## ordered Sn0.5Ge0.25Si0.25 (space group #11)
hybrid DFT (HSE06) results
shortest distance between non-H atoms: 2.404 Å